| compound | symmetry | method | E_form [eV atom⁻¹] |
|---|---|---|---|
| trigonal Hf2MoSe3Te3 | P3m1 | rev-vdW-DF2 | -0.76 |
| cubic Nb4Mn4Ni4Zn3Ga | P-43m | hybrid DFT (HSE06) | 0.26 |